First-principles data

Task: estimate the r2SCAN shifted to the HSE06 gap + SOC result for Bi2LaNa3S6 in C2/m.
Answer: refractive index at 589 nm (perpendicular to the ab plane) 2.86, refractive index at 589 nm (along a) 3.20 and refractive index at 589 nm (along b) 3.21

Task: estimate the r2SCAN+rVV10 result for PBr7 in Pnma.
Answer: field gradient Vzz (P) 1.50 ×10²¹ V/m² and field gradient's asymmetry (P) 0.73

Task: estimate the r2SCAN result for AlPd2Mg2 in C2/c.
Answer: unscreened plasma energy of free electrons 4.66 eV, least unscreened plasma energy over polarisations 3.61 eV, lowest plasmon 9.66 eV, plasmonic quality −ε1/ε2 at 633 nm 0.71, sunlight absorbed by an opaque piece 30 % and daylight through a 10 nm film 30 %

Task: estimate the r2SCAN result for AlZn2Pd8 in C2/m.
Answer: unscreened plasma energy of free electrons 4.46 eV, least unscreened plasma energy over polarisations 3.58 eV, plasmonic quality −ε1/ε2 at 633 nm 0.41, sunlight absorbed by an opaque piece 36 %, daylight through a 10 nm film 24 % and width of hyperbolic range 0.00 eV

Q: What does r2SCAN give for K7(P6O18)(NO3)·H2O in P1?
A: The energy above hull is 12 meV/atom, the cohesive energy is 4.74 eV/atom and the density is 2.47 g/cm³.

Q: What does r2SCAN give for InNiMg in P21/m?
A: The wavelength (dip in reflectance) is 510 nm and the reflectance (dip in reflectance) is 45 %.

Q: What does r2SCAN give for AlPt4Sc3 in P4/mmm?
A: The colour CIELAB (L*) is 79, the colour CIELAB (a*) is -4, the colour CIELAB (b*) is 19 and the colour CIELAB (C*) is 20.

Q: What does r2SCAN give for WPdPt4 in Pmmm?
A: The bulk modulus is 268 GPa.

Task: estimate the r2SCAN result for SrGeO3 in R-3.
Answer: mean electron mass 0.40 electron masses

Task: estimate the r2SCAN+U+rVV10 result for VRb2I5Br in Fmm2.
Answer: electrons per atom (filled shells, Br 4p) 5.4 and band centre from the Fermi level (filled shells, Br 4p) -2.40 eV

Q: What does r2SCAN+rVV10 give for Na3Cl in P4/mmm (remark: elastically unstable)?
A: The elastic constant (C11) is 38.8 GPa, the elastic constant (C12) is 1.8 GPa, the elastic constant (C13) is 4.1 GPa, the elastic constant (C33) is 24.5 GPa, the elastic constant (C44) is 4.4 GPa and the elastic constant (C66) is -0.6 GPa.

Q: What does r2SCAN give for Zr5MnRu4 in P4/mmm?
A: The interband ε2 (0.5 eV) is 58, the interband ε2 (0.75 eV) is 43, the interband ε2 (1 eV) is 41, the interband ε2 (1.25 eV) is 31, the interband ε2 (1.5 eV) is 26 and the interband ε2 (2 eV) is 23.